Calculated properties

The reaction RuCp2 → C10H9Ru* + H* (by C-H scission, on the surface's metal atoms; RuCp2 = bis(cyclopentadienyl)ruthenium) at a full inhibitor layer of aniline (bound by aniline → C6H6N* + ½ H2; 4.5 per nm²) on bare TiN(100) (1.78 nm² cell, gas at 10 Pa) was studied in transition-state theory on optB88-vdW//r2SCAN+rVV10 (remark: not checked against measurements; from a constrained structure, not a true saddle; with estimated vibrations), where its log10 of the reaction probability per surface collision at 250 °C equals -33.4.

Within transition-state theory with Eckart tunneling on ωB97M-V//ωB97X-D3(BJ), the gas-phase reaction Al(CH3)3 + SiH3OH → Al(OSiH3)(CH3)2 + CH4 (second reactant: a molecular model of a lone silanol, in its smallest model; surface modeled: silica) (remark: not checked against measurements; overstated, as the saddle lies below the reactants) is found to have a base-10 logarithm of the high-pressure-limit probability of reaction per collision at 100 °C of -2.2, a base-10 logarithm of the high-pressure-limit probability of reaction per collision at 200 °C of -2.8, a base-10 logarithm of the high-pressure-limit probability of reaction per collision at 300 °C of -3.2 and a base-10 logarithm of the high-pressure-limit probability of reaction per collision at 400 °C of -3.5.

Within transition-state theory on optB88-vdW//r2SCAN+rVV10, the reaction imidazole → C3H3N2* + H* (by C-H scission) on bare Mo(110) (1.12 nm² cell, gas at 10 Pa) (remark: r2SCAN+rVV10 missed its lab check on sticking probabilities; an upper limit; no saddle was found) is found to have a log10 of the reaction probability per surface collision at 250 °C of 0.0.

Al(CH<sub>3</sub>)<sub>3</sub> + CH<sub>3</sub> → Al(CH<sub>2</sub>)(CH<sub>3</sub>)<sub>2</sub> + CH<sub>4</sub> (abstraction, gas phase) was studied in transition-state theory with Eckart tunneling on ωB97M-V//ωB97X-D3(BJ), where its base-10 logarithm of the high-pressure-limit probability of reaction per collision at 100 °C equals -9.1, its base-10 logarithm of the high-pressure-limit probability of reaction per collision at 200 °C equals -8.0, its base-10 logarithm of the high-pressure-limit probability of reaction per collision at 300 °C equals -7.2 and its base-10 logarithm of the high-pressure-limit probability of reaction per collision at 400 °C equals -6.6.

Within transition-state theory on optB88-vdW//r2SCAN+rVV10, the reaction O-H* + MoCl5 → O-MoCl4* + HCl at a full inhibitor layer of 3-hexyne (bound by hexyne + H* → C6H11*; 2.5 per nm²) on amorphous HfO2 with 6.7 OH per nm² (1.19 nm² cell, gas at 10 Pa) (remark: not checked against measurements; an unconfirmed saddle; one patch of a glass that a learned potential made; with estimated vibrations) is found to have a log10 of the reaction probability per surface collision at 400 °C of -4.5.

Within transition-state theory with Eckart tunneling on ωB97M-V//ωB97X-D3(BJ), the gas-phase protolysis Ru(EtCp)2 + HCl → Ru(EtCp)Cl + EtCpH (EtCpH: 1-ethylcyclopentadiene) (remark: this method missed its lab check on rates) is found to have a base-10 logarithm of the high-pressure-limit probability of reaction per collision at 100 °C of -23.6, a base-10 logarithm of the high-pressure-limit probability of reaction per collision at 200 °C of -19.2, a base-10 logarithm of the high-pressure-limit probability of reaction per collision at 300 °C of -16.5 and a base-10 logarithm of the high-pressure-limit probability of reaction per collision at 400 °C of -14.7.

Within transition-state theory on rev-vdW-DF2//r2SCAN+rVV10, the reaction SiH(NMe2)3 → Si(NMe2)3* + H* (SiH(NMe2)3 = tris(dimethylamino)silane) at a full inhibitor layer of (dimethylamino)trimethylsilane (bound by SiMe3(NMe2) → SiC5H14N* + ½ H2; 1.9 per nm²), less one molecule per cell, on bare Ru(0001) (1.57 nm² cell, gas at 10 Pa) (remark: not checked against measurements; with estimated vibrations) is found to have a log10 of the reaction probability per surface collision at 250 °C of 0.0.

Within transition-state theory with Eckart tunneling on ωB97M-V//ωB97X-D3(BJ), the gas-phase reaction Mo(cyclo[CH2CHCHCHCHCHCH])(CO)2 + Si(NH2)4 → MoH(cyclo[CH2CHCHCHCHCHCH])(NHSi(NH2)3)(CO)2 (second reactant: a molecular model of an amino group; surface modeled: silicon nitride) (remark: not checked against measurements) is found to have a base-10 logarithm of the high-pressure-limit probability of reaction per collision at 100 °C of -9.7, a base-10 logarithm of the high-pressure-limit probability of reaction per collision at 200 °C of -9.0, a base-10 logarithm of the high-pressure-limit probability of reaction per collision at 300 °C of -8.4 and a base-10 logarithm of the high-pressure-limit probability of reaction per collision at 400 °C of -8.0.

Within transition-state theory on optB88-vdW//r2SCAN+rVV10, the reaction N-H* + Hf(NEtMe)4 → N-Hf(NEtMe)3* + HNEtMe (Hf(NEtMe)4 = tetrakis(ethylmethylamido)hafnium) at a full inhibitor layer of acetylacetone (enol) (bound by Hacac + NH2* → C5H7O2* + NH3; 3.4 per nm²), less one molecule per cell, on a-Si<sub>3</sub>N<sub>4</sub> surface bearing 4.3 NH<sub>2</sub> groups and 4.3 NH groups per nm² (A = 1.16 nm², P = 10 Pa) (remark: not checked against measurements; from a constrained structure, not a true saddle; its edge-sharing tetrahedra may be unusually reactive; one patch of a glass that a learned potential made; the slab has a lower form; with estimated vibrations) is found to have a log10 of the reaction probability per surface collision at 250 °C of -21.4.

Within transition-state theory with Eckart tunneling on ωB97M-V//ωB97X-D3(BJ), the gas-phase reaction HfCpCl3 + SiH(OSiH3)3 → HfHCpCl2 + SiCl(OSiH3)3 (second reactant: a molecular model of a hydride; surface modeled: silica) (remark: not checked against measurements; another of the model's groups binds in the highest saddle, which may lie too low) is found to have a base-10 logarithm of the high-pressure-limit probability of reaction per collision at 100 °C of -17.8, a base-10 logarithm of the high-pressure-limit probability of reaction per collision at 200 °C of -15.8, a base-10 logarithm of the high-pressure-limit probability of reaction per collision at 300 °C of -14.4 and a base-10 logarithm of the high-pressure-limit probability of reaction per collision at 400 °C of -13.5.

the gas-phase reaction RuO4 + HOSiH2OSiH2OH → RuO3(OSiH2OSiH2OH)(OH) (path: proton relay through the neighboring OH; second reactant: a molecular model of a pair of neighbouring silanols; surface modeled: silica) was studied in transition-state theory with Eckart tunneling on ωB97M-V//ωB97X-D3(BJ) (remark: not checked against measurements; the direct proton transfer may be lower), where its base-10 logarithm of the high-pressure-limit probability of reaction per collision at 100 °C equals -24.7, its base-10 logarithm of the high-pressure-limit probability of reaction per collision at 200 °C equals -20.9, its base-10 logarithm of the high-pressure-limit probability of reaction per collision at 300 °C equals -18.4 and its base-10 logarithm of the high-pressure-limit probability of reaction per collision at 400 °C equals -16.6.

Within transition-state theory on rev-vdW-DF2//r2SCAN+rVV10, the reaction O-H* + Hf(NO3)4 → O-Hf(NO3)3* + HNO3 on W native oxide, modeled as a-WO<sub>3</sub> with 4.1 OH/nm² (A = 1.46 nm², P = 10 Pa) (remark: this method missed its lab check on sticking probabilities; a higher saddle may lie on the way; an upper limit; no saddle was found; one patch of a glass that a learned potential made; the path is probably at a poor site) is found to have a log10 of the reaction probability per surface collision at 250 °C of 0.0.

Within transition-state theory on rev-vdW-DF2//r2SCAN+rVV10, the reaction Ru(cymene)(chd) → RuC16H20* + H* + H* (in which further bonds part too; Ru(cymene)(chd) = (1,3-cyclohexadiene)(p-cymene)ruthenium) on W(110) (clean surface) (A = 1.13 nm², P = 10 Pa) (remark: this method missed its lab check on sticking probabilities; from a constrained structure, not a true saddle; with estimated vibrations) is found to have a log10 of the reaction probability per surface collision at 250 °C of 0.0.

Within transition-state theory with Eckart tunneling on ωB97M-V//ωB97X-D3(BJ) (ωB97X-V for some structures), the gas-phase reaction MoOF4 + cyclo[NHSiH2NHSiH2] → MoO(cyclo[NSiH2NHSiH2])F3 + HF (second reactant: a molecular model of a silazane ring of two Si; surface modeled: silicon nitride) (remark: not checked against measurements; a structure keeps a stray imaginary mode) is found to have a base-10 logarithm of the high-pressure-limit probability of reaction per collision at 100 °C of -8.1, a base-10 logarithm of the high-pressure-limit probability of reaction per collision at 200 °C of -7.5, a base-10 logarithm of the high-pressure-limit probability of reaction per collision at 300 °C of -7.2 and a base-10 logarithm of the high-pressure-limit probability of reaction per collision at 400 °C of -6.9.

the gas-phase ligand exchange Cu(Me-amd) + Al(CH3)3 → Cu(CH3) + Al(Me-amd)(CH3)2 (Me-amd: N,N'-dimethylacetamidinate) was studied in transition-state theory with Eckart tunneling on ωB97M-V//ωB97X-D3(BJ) (remark: not checked against measurements; in ωB97M-V at 300 °C it's limited by collisions, so only an upper bound; overstated, as the saddle lies below the reactants), where its base-10 logarithm of the high-pressure-limit probability of reaction per collision at 100 °C equals 0.0, its base-10 logarithm of the high-pressure-limit probability of reaction per collision at 200 °C equals 0.0, its base-10 logarithm of the high-pressure-limit probability of reaction per collision at 300 °C equals 0.0 and its base-10 logarithm of the high-pressure-limit probability of reaction per collision at 400 °C equals 0.0.

Within transition-state theory with Eckart tunneling on ωB97M-V//ωB97X-D3(BJ), the gas-phase reaction Hf(N(CH3)2)3Cp + cyclo[CH2SiH2CH2SiH2] → Hf(CH2SiH2CH2SiH2N(CH3)2)(N(CH3)2)2Cp (second reactant: a molecular model of a carbosilane ring of two Si; surface modeled: a low-k organosilicate) (remark: not checked against measurements; another of the model's groups binds in the highest saddle, which may lie too low) is found to have a base-10 logarithm of the high-pressure-limit probability of reaction per collision at 100 °C of -15.3, a base-10 logarithm of the high-pressure-limit probability of reaction per collision at 200 °C of -13.8, a base-10 logarithm of the high-pressure-limit probability of reaction per collision at 300 °C of -12.8 and a base-10 logarithm of the high-pressure-limit probability of reaction per collision at 400 °C of -12.1.

the gas-phase reaction HCl + Si(CH3)(OSiH3)3 → CH4 + SiCl(OSiH3)3 (second reactant: a molecular model of a methyl; surface modeled: a low-k organosilicate) was studied in transition-state theory with Eckart tunneling on ωB97M-V//ωB97X-D3(BJ) (remark: not checked against measurements), where its base-10 logarithm of the high-pressure-limit probability of reaction per collision at 100 °C equals -26.8, its base-10 logarithm of the high-pressure-limit probability of reaction per collision at 200 °C equals -22.1, its base-10 logarithm of the high-pressure-limit probability of reaction per collision at 300 °C equals -19.0 and its base-10 logarithm of the high-pressure-limit probability of reaction per collision at 400 °C equals -16.8.

The reaction [C2H5O]* + Mo(NtBu)2(NMe2)2 → NMe2* + [C2H5O]Mo(NtBu)2(NMe2) (Mo(NtBu)2(NMe2)2 = bis(tert-butylimido)bis(dimethylamido)molybdenum) at a full inhibitor layer of ethanol (bound by EtOH + OH* → C2H5O* + H2O; 5.4 per nm²), less one molecule per cell, on amorphous Al<sub>2</sub>O<sub>3</sub> with 7.2 OH/nm² (A = 1.11 nm², P = 10 Pa) was studied in transition-state theory on optB88-vdW//r2SCAN+rVV10 (remark: not checked against measurements; from a constrained structure, not a true saddle; one patch of a glass that a learned potential made; the constraint may raise the top; the slab has a lower form; with estimated vibrations), where its log10 of the reaction probability per surface collision at 250 °C equals -17.0.

Within transition-state theory with Eckart tunneling on ωB97M-V//ωB97X-D3(BJ), the gas-phase reaction WF6 + Si(OSiH3)3 → WF5 + SiF(OSiH3)3 (second reactant: a molecular model of an E′ centre, which is a threefold Si with an unpaired electron; surface modeled: silica) (remark: not checked against measurements; overstated, as the saddle lies below the reactants; strong spin-orbit coupling is left out) is found to have a base-10 logarithm of the high-pressure-limit probability of reaction per collision at 100 °C of -4.3, a base-10 logarithm of the high-pressure-limit probability of reaction per collision at 200 °C of -4.3, a base-10 logarithm of the high-pressure-limit probability of reaction per collision at 300 °C of -4.3 and a base-10 logarithm of the high-pressure-limit probability of reaction per collision at 400 °C of -4.3.

Within transition-state theory with Eckart tunneling on ωB97M-V//ωB97X-D3(BJ), SiCl(CH<sub>3</sub>)<sub>3</sub> + N<sub>2</sub>H<sub>4</sub> → SiCl(CH<sub>3</sub>)<sub>2</sub>(NHNH<sub>2</sub>) + CH<sub>4</sub> (gas-phase protonolysis) (remark: this method missed its lab check on rates) is found to have a base-10 logarithm of the high-pressure-limit probability of reaction per collision at 100 °C of -35.2, a base-10 logarithm of the high-pressure-limit probability of reaction per collision at 200 °C of -29.1, a base-10 logarithm of the high-pressure-limit probability of reaction per collision at 300 °C of -25.0 and a base-10 logarithm of the high-pressure-limit probability of reaction per collision at 400 °C of -22.1.

the gas-phase abstraction Cu(iPr-amd) + OH → Cu(CH3CH(CH3)NC(CH2)NCH(CH3)CH3) + H2O (iPr-amd: N,N'-diisopropylacetamidinate) was studied in transition-state theory with Eckart tunneling on ωB97M-V//ωB97X-D3(BJ) (remark: not checked against measurements; overstated, as the saddle lies below the reactants; the pair may be trapped as a complex), where its base-10 logarithm of the high-pressure-limit probability of reaction per collision at 100 °C equals 0.0, its base-10 logarithm of the high-pressure-limit probability of reaction per collision at 200 °C equals -0.1, its base-10 logarithm of the high-pressure-limit probability of reaction per collision at 300 °C equals -0.5 and its base-10 logarithm of the high-pressure-limit probability of reaction per collision at 400 °C equals -1.0.

the metathesis reaction Hf(CH<sub>3</sub>O)<sub>4</sub> + AlH<sub>3</sub> → HfH(CH<sub>3</sub>O)<sub>3</sub> + AlH<sub>2</sub>(CH<sub>3</sub>O) in the gas phase was studied in transition-state theory with Eckart tunneling on ωB97M-V//ωB97X-D3(BJ) (remark: not checked against measurements; in ωB97M-V at 300 °C it's limited by the products' separation, so only an upper bound; overstated, as the saddle lies below the reactants; the pair may be trapped as a complex), where its base-10 logarithm of the high-pressure-limit probability of reaction per collision at 100 °C equals -1.4, its base-10 logarithm of the high-pressure-limit probability of reaction per collision at 200 °C equals -0.7, its base-10 logarithm of the high-pressure-limit probability of reaction per collision at 300 °C equals -0.4 and its base-10 logarithm of the high-pressure-limit probability of reaction per collision at 400 °C equals -0.2.

the gas-phase abstraction MoH2Cp2 + NH2 → MoHCp2 + NH3 was studied in transition-state theory with Eckart tunneling on ωB97M-V//ωB97X-D3(BJ) (remark: not checked against measurements; overstated, as the saddle lies below the reactants), where its base-10 logarithm of the high-pressure-limit probability of reaction per collision at 100 °C equals -2.5, its base-10 logarithm of the high-pressure-limit probability of reaction per collision at 200 °C equals -2.6, its base-10 logarithm of the high-pressure-limit probability of reaction per collision at 300 °C equals -2.7 and its base-10 logarithm of the high-pressure-limit probability of reaction per collision at 400 °C equals -2.8.

The reaction MoO2Cl2 → MoO2Cl* + Cl* at a full inhibitor layer of trimethoxy(propyl)silane (bound by Si(nPr)(OMe)3 → SiC5H13O2* + CH3O*; 1.3 per nm²), less one molecule per cell, on bare C54-TiSi2(001) (1.57 nm² cell, gas at 10 Pa) was studied in transition-state theory on optB88-vdW//r2SCAN+rVV10 (remark: not checked against measurements; an upper limit; the inhibitors move aside, over an unknown barrier; the slab has a lower form; with estimated vibrations), where its log10 of the reaction probability per surface collision at 400 °C equals 0.0.

The reaction O-H* + Ru(EtCp)2 → O-Ru(EtCp)* + EtCpH (Ru(EtCp)2 = bis(ethylcyclopentadienyl)ruthenium) at a full inhibitor layer of bis(dimethylamino)dimethylsilane (bound by SiMe2(NMe2)2 + H* → SiC4H12N* + C2H7N; 3.1 per nm²), less one molecule per cell, on amorphous Ta<sub>2</sub>O<sub>5</sub> with 4.7 OH/nm² (A = 1.27 nm², P = 10 Pa) was studied in transition-state theory on optB88-vdW//r2SCAN+rVV10 (remark: not checked against measurements; no saddle was found; one patch of a glass that a learned potential made; the products lie above the transition state; the slab has a lower form; with estimated vibrations), where its log10 of the reaction probability per surface collision at 250 °C equals -17.1.

The reaction O-H* + RuCp2 → O-Ru(C5H5)* + CpH (RuCp2 = bis(cyclopentadienyl)ruthenium) on amorphous SiO<sub>2</sub> with 4.1 OH/nm² (A = 1.45 nm², P = 10 Pa) was studied in transition-state theory on ωB97M-V//r2SCAN+rVV10 (remark: r2SCAN+rVV10 missed its lab check on sticking probabilities; one patch of a glass that a learned potential made; the reference surface relaxed to a lower form; the slab has a lower form), where its log10 of the reaction probability per surface collision at 250 °C equals -14.6.

Within transition-state theory on rev-vdW-DF2//r2SCAN+rVV10, the reaction CoCp2 → C10H9Co* + H* (by C-H scission; CoCp2 = bis(cyclopentadienyl)cobalt) at a full inhibitor layer of aniline (bound by aniline → C6H6N* + ½ H2; 2.0 per nm²) on Co(0001) (clean surface) (A = 1.47 nm², P = 10 Pa) (remark: not checked against measurements; an unconfirmed saddle; the inhibitors move aside, over an unknown barrier; with estimated vibrations) is found to have a log10 of the reaction probability per surface collision at 250 °C of -5.4.

the gas-phase reaction MoO2Br2 + Si(OOH)(OSiH3)3 → MoO2(OOSi(OSiH3)3)Br + HBr (second reactant: a molecular model of a hydroperoxide; surface modeled: silica) was studied in transition-state theory with Eckart tunneling on ωB97M-V//ωB97X-D3(BJ) (remark: not checked against measurements; another of the model's groups binds in the highest saddle, which may lie too low), where its base-10 logarithm of the high-pressure-limit probability of reaction per collision at 100 °C equals -11.5, its base-10 logarithm of the high-pressure-limit probability of reaction per collision at 200 °C equals -10.7, its base-10 logarithm of the high-pressure-limit probability of reaction per collision at 300 °C equals -10.1 and its base-10 logarithm of the high-pressure-limit probability of reaction per collision at 400 °C equals -9.7.

Within transition-state theory with Eckart tunneling on ωB97M-V//ωB97X-D3(BJ), the gas-phase reaction Hf(CH3O)(MeCp)2(CH3) + B(OH)(OSiH3)2 → Hf(OB(OSiH3)2)(CH3O)(MeCp)(CH3) + MeCpH (second reactant: a molecular model of boron's hydroxyl; surface modeled: silica; MeCpH: 1-methylcyclopentadiene) (remark: not checked against measurements; part of the path wasn't followed, so the barrier may be higher) is found to have a base-10 logarithm of the high-pressure-limit probability of reaction per collision at 100 °C of -15.9, a base-10 logarithm of the high-pressure-limit probability of reaction per collision at 200 °C of -14.2, a base-10 logarithm of the high-pressure-limit probability of reaction per collision at 300 °C of -13.0 and a base-10 logarithm of the high-pressure-limit probability of reaction per collision at 400 °C of -12.2.

The reaction O-H* + MoOCl4 → O-MoOCl3* + HCl on hydroxylated m-ZrO<sub>2</sub>(-111) surface (4.5 bridging OH/nm²) (A = 1.33 nm², P = 10 Pa) was studied in transition-state theory on ωB97M-V//r2SCAN+rVV10 (remark: r2SCAN+rVV10 missed its lab check on sticking probabilities; a lower path may exist), where its log10 of the reaction probability per surface collision at 250 °C equals 0.0.

Within transition-state theory with Eckart tunneling on ωB97M-V//ωB97X-D3(BJ), the gas-phase oxidative addition NbCp(CO)3 + SiH4 → NbH(SiH3)Cp(CO)3 (remark: this method missed its lab check on rates; in ωB97M-V at 300 °C it's limited by collisions, so only an upper bound; overstated, as the saddle lies below the reactants; may be far slower at low pressure) is found to have a base-10 logarithm of the high-pressure-limit probability of reaction per collision at 100 °C of 0.0, a base-10 logarithm of the high-pressure-limit probability of reaction per collision at 200 °C of 0.0, a base-10 logarithm of the high-pressure-limit probability of reaction per collision at 300 °C of 0.0 and a base-10 logarithm of the high-pressure-limit probability of reaction per collision at 400 °C of 0.0.

the gas-phase protolysis WH2Cp2 + CH3OH → WH(CH3O)Cp2 + H2 was studied in transition-state theory with Eckart tunneling on ωB97M-V//ωB97X-D3(BJ) (remark: this method missed its lab check on rates), where its base-10 logarithm of the high-pressure-limit probability of reaction per collision at 100 °C equals -36.3, its base-10 logarithm of the high-pressure-limit probability of reaction per collision at 200 °C equals -29.8, its base-10 logarithm of the high-pressure-limit probability of reaction per collision at 300 °C equals -25.4 and its base-10 logarithm of the high-pressure-limit probability of reaction per collision at 400 °C equals -22.3.